Calculated properties

| formula | system | functional | remark | log10 of the prefactor of the reaction from the adsorbed state in s⁻¹ (250 °C) | log10 of the rate constant of the reaction from the adsorbed state in s⁻¹ (250 °C) |
|---|---|---|---|---|---|
| bare ruthenium(0001) | reaction [C6H5S]* + HfCp(NMe2)3 → NMe2* + [C6H5S]Hf(C5H5)(NMe2)2* (HfCp(NMe2)3 = (cyclopentadienyl)tris(dimethylamido)hafnium) at a full inhibitor layer of benzenethiol (bound by PhSH → C6H5S* + ½ H2; 1.9 per nm²), 1.57 nm² supercell, gas pressure 10 Pa | transition-state theory on r²SCAN+rVV10 | not checked against measurements; an unconfirmed saddle; with estimated vibrations | 8.4 | -10.2 |